First-principles data

GGA-PBEsol gives a chalcopyrite CuAlTe₂(1 1 0) slab (6.4 Å slab) a surface energy of 0.37 J/m². PW91 gives the (010) surface of Cd3SSeTe [Imm2] (11.1 Å film) (remark: doubtful: it includes the strain energy of another functional's geometry) a surface energy of 0.26 J/m².